Computed values

compound & case & method & remark & result \\
\hline
amorphous gallium zinc oxide with an atomic Ga:Zn ratio of 1:1 & O atom (bonded to 1 Ga and 2 Zn; to 1 Ga and 3 Zn without the defect; 3.24 Å from the defect) at an O vacancy (charge +2; the missing O was bonded to 2 Ga and 1 Zn; nearest metals Zn at 2.5 Å, Ga at 2.9 Å, Ga at 2.9 Å, Zn at 2.9 Å and Ga at 3.1 Å) & LAK on r2SCAN geometries & such values missed their lab check; a learned potential made the glass; includes a lasting rearrangement of the glass & ¹⁷O QCC (C_Q) 4.37 MHz \\
amorphous In-Ga oxide (In:Ga = 1:2) & O atom (bonded to 2 In and 1 Ga; 3.72 Å from the defect) at an O vacancy holding one H (charge -1; as H on metal; the missing O was bonded to 2 In and 1 Ga; nearest metals Ga at 1.6 Å, In at 2.4 Å, In at 2.5 Å, Ga at 3.2 Å and Ga at 3.4 Å) & LAK on r2SCAN geometries & such values missed their lab check; a learned potential made the glass; metals trap two of the electrons, and in HSE06 such forms are almost never as stable as charge +1; includes a lasting rearrangement of the glass & ¹⁷O QCC (C_Q) 5.04 MHz \\
amorphous gallium zinc oxide with an atomic Ga:Zn ratio of 5:1 & O atom (bonded to 2 Ga and 1 Zn at 1.81 to 2.27 Å), defect-free, quenched sample 6 & LAK on r2SCAN geometries & such values missed their lab check; a learned potential made the glass; the sign means little, as η is near 1 & ¹⁷O QCC (C_Q) -3.44 MHz \\
amorphous gallium zinc oxide with an atomic Ga:Zn ratio of 2:1 & O atom (bonded to 3 Ga; 3.39 Å from the defect) at interstitial H (charge -1; as a hydroxyl; nearest metals Ga at 2.4 Å, Ga at 2.4 Å, Ga at 2.6 Å, Ga at 2.9 Å and Ga at 3.0 Å) & LAK on r2SCAN geometries & such values missed their lab check; a learned potential made the glass; metals trap two of the electrons; includes a lasting rearrangement of the glass & ¹⁷O QCC (C_Q) 4.46 MHz \\
non-crystalline In–Ga–Zn oxide with [In]:[Ga]:[Zn] = 3:2:1 & O atom (bonded to 2 In and 2 Ga at 1.92 to 2.30 Å), defect-free, quenched sample 5 & r2SCAN with semicore states & such values missed their lab check; a learned potential made the glass & ¹⁷O QCC (C_Q) -1.45 MHz \\
non-crystalline In–Ga–Zn oxide with [In]:[Ga]:[Zn] = 4:1:1 & O atom (bonded to 1 In, 1 Ga and 1 Zn at 1.86 to 2.07 Å), defect-free, quenched sample 7 & r2SCAN with semicore states & such values missed their lab check; a learned potential made the glass & ¹⁷O QCC (C_Q) 4.89 MHz \\
amorphous indium zinc oxide with an atomic In:Zn ratio of 2:1 & O atom (bonded to 3 In; 3.84 Å from the defect) at interstitial H (charge -1; as H on metal; nearest metals Zn at 1.7 Å, In at 1.9 Å, In at 2.7 Å, In at 3.1 Å and In at 3.2 Å) & r2SCAN & such values missed their lab check; a learned potential made the glass; usually not the lowest form at this charge & ¹⁷O QCC (C_Q) 5.07 MHz; EFG tensor asymmetry 0.40 \\
amorphous Ga-Zn oxide (Ga:Zn = 1:5) & O atom (bonded to 1 Ga and 3 Zn at 1.87 to 2.08 Å), defect-free, quenched sample 6 & LAK on r2SCAN geometries & such values missed their lab check; a learned potential made the glass & ¹⁷O QCC (C_Q) -2.78 MHz \\
non-crystalline In–Ga–Zn oxide with [In]:[Ga]:[Zn] = 2:3:1 & O atom (bonded to 1 In, 1 Ga and 1 Zn at 1.85 to 2.09 Å), defect-free, quenched sample 3 & LAK on r2SCAN geometries & such values missed their lab check; a learned potential made the glass & ¹⁷O QCC (C_Q) 4.45 MHz \\
amorphous InGaZnO4 (cooled at 3 K/ps) & O atom (bonded to 2 In and 2 Ga; 3.13 Å from the defect) at an O vacancy holding one H (charge -1; as H on metal; the missing O was bonded to 1 In, 1 Ga and 1 Zn; nearest metals Zn at 1.7 Å, In at 2.0 Å, Ga at 2.6 Å, Ga at 3.4 Å and Ga at 3.6 Å) & HSE06 on r2SCAN geometries & such values missed their lab check; a learned potential made the glass; metals trap two of the electrons, and in HSE06 such forms are almost never as stable as charge +1 & ¹⁷O QCC (C_Q) 3.10 MHz \\
a-Ga2O3 & O atom (bonded to 3 Ga at 1.88 to 1.96 Å), defect-free, quenched sample 8 & LAK on r2SCAN geometries & such values missed their lab check; a learned potential made the glass & ¹⁷O QCC (C_Q) 3.11 MHz \\
amorphous indium gallium oxide with an atomic In:Ga ratio of 1:1 & O atom (bonded to 2 In and 1 Ga; 3.73 Å from the defect) at interstitial H (charge +1; as a hydroxyl; nearest metals Ga at 2.4 Å, Ga at 2.5 Å, Ga at 2.5 Å, Ga at 2.6 Å and In at 3.2 Å) & LAK on r2SCAN geometries & such values missed their lab check; a learned potential made the glass & ¹⁷O QCC (C_Q) 5.02 MHz \\
non-crystalline In–Ga–Zn oxide with [In]:[Ga]:[Zn] = 2:1:3 & O atom (bonded to 1 In, 1 Ga and 2 Zn; 2.88 Å from the defect) at an O vacancy holding one H (charge -1; as H on metal; the missing O was bonded to 2 In and 1 Ga; nearest metals In at 1.9 Å, Ga at 1.9 Å, In at 2.4 Å, Zn at 2.6 Å and Zn at 3.3 Å) & HSE06 on r2SCAN geometries & such values missed their lab check; a learned potential made the glass; it may ionize in a larger cell; metals trap two of the electrons, and in HSE06 such forms are almost never as stable as charge +1; the sign means little, as η is near 1 & ¹⁷O QCC (C_Q) -2.67 MHz \\
amorphous In-Ga-Zn oxide (In:Ga:Zn = 1:2:1) & O atom (bonded to 3 In and 1 Ga; 3.10 Å from the defect) at an O vacancy holding one H (charge +1; as H on metal; the missing O was bonded to 1 In and 2 Ga; nearest metals Ga at 1.6 Å, Ga at 2.8 Å, In at 2.8 Å, In at 2.9 Å and Zn at 3.2 Å) & r2SCAN & such values missed their lab check; a learned potential made the glass; the sign means little, as η is near 1 & ¹⁷O QCC (C_Q) -3.21 MHz; EFG tensor asymmetry 0.95 \\
amorphous In-Ga-Zn oxide (In:Ga:Zn = 1:4:1) & O atom (bonded to 1 In, 1 Ga and 1 Zn; 3.42 Å from the defect) at an O vacancy (charge +2; the missing O was bonded to 1 In, 1 Ga and 1 Zn; nearest metals Ga at 2.0 Å, Zn at 2.3 Å, In at 2.8 Å, Ga at 3.1 Å and Zn at 3.1 Å) & HSE06 on r2SCAN geometries & such values missed their lab check; a learned potential made the glass; includes a lasting rearrangement of the glass & ¹⁷O QCC (C_Q) 6.05 MHz \\
non-crystalline In–Ga–Zn oxide with [In]:[Ga]:[Zn] = 1:3:6 & O atom (bonded to 1 Ga and 2 Zn at 1.82 to 1.91 Å), defect-free, quenched sample 7 & LAK on r2SCAN geometries & such values missed their lab check; a learned potential made the glass & ¹⁷O QCC (C_Q) 4.71 MHz \\